Simulation summary

Calculations on a Cl(O) center in La4Bi2O9 (space group P1, no. 1) (1a site at x = 0.17, y = 0.6, z = 0.58, growth conditions giving the lowest defect formation energy) with r²SCAN with HSE06 band edges yield a defect formation energy at mid-gap of 0.04 eV.

Calculations on a (001) slab of Ti5CN4 (space group Immm, no. 71) (outermost layer a half-occupied layer of TiN, subsurface TiN and TiC) with r2SCAN yield a vacuum work function of 2.84 eV.

With r²SCAN with HSE06 band edges, we obtain for interstitial O in scheelite-type LuVO4 (space group I41/a) (in the growth that favours it most) a formation energy at the VBM for charge state +2 of 1.34 eV, a formation energy at the VBM for charge state +1 of 1.95 eV, a formation energy at the VBM for charge state 0 of 3.11 eV, a formation energy at the VBM for charge state -1 of 6.06 eV and a formation energy at the VBM for charge state -2 of 8.65 eV.

With HSE06, we obtain for an In(Cd) center in KCdSb (space group P4/nmm, no. 129) (remark: further charges may be stable) a trap level Et − Ev (0/+1) of 0.36 eV and a trap depth Ec − Et (0/+1) of 0.01 eV.

Calculations on a S(Sb) center in CoSbS3 (space group Pnma, no. 62) (under the most favorable growth conditions for the defect) with r²SCAN with HSE06 band edges (remark: further charges may be stable) yield a defect formation energy at mid-gap of 1.36 eV.

With r²SCAN+rVV10, we obtain for a (111) slab of Pr3AlN (space group Pm-3m, no. 221) (outermost layer Pr3Al, subsurface N) a vacuum work function of 3.30 eV.

Calculations on the (Ti(Hf) + Ga(Hf)) complex in ordered Hf0.5Zr0.5O2 (space group Pc, no. 7) (compositionally ordered alloy) with HSE06 (remark: the host may rearrange around Ga_Hf–Ti_Hf(+1); the host may rearrange around Ga_Hf–Ti_Hf(+2)) yield a trap level Et − Ev (+1/+2) of 0.40 eV and a trap depth Ec − Et (+1/+2) of 5.19 eV.

With r²SCAN+U, we obtain for a (01-12) slab of ilmenite-type NiMnO3 (space group R-3, no. 148) (outermost layer O, subsurface O and Ni) an atom-projected moment m of the Ni atoms closest to the surface of 1.62 μB and an atom-projected moment m of the Mn atoms closest to the surface of 2.51 μB.

With HSE06, we obtain for a (001) slab of Ca2SnSe3 (space group Immm, no. 71) (outermost layer a half-occupied layer of SnSe, subsurface CaSe, from the bulk band edges) a VBM depth below vacuum of 5.08 eV.

Calculations on C17H17NO4Zn (space group C2, no. 5) with r²SCAN+rVV10 yield an exfoliation energy normalised by in-plane area of 10.0 meV/Å², a layer exfoliation energy (ΔE_exf) of 6 meV atom⁻¹, an ionisation energy of the monolayer of 5.18 eV, an electron affinity (EA) of a single layer of 1.11 eV and a vertical distance between the top and bottom atoms of a layer of 16.77 angstrom.

Calculations on the (001) surface of Gd2Cu(SO4)2(TeO3)2 (space group P-1) (ending in Gd over O, from the bulk band edges) with HSE06 yield a VBM depth below vacuum of 8.01 eV.

With r2SCAN, we obtain for the (100) surface of MgPd5Te (space group P4/mmm) (ending in half a plane of MgPd2 over Pd3Te) a vacuum work function of 4.56 eV.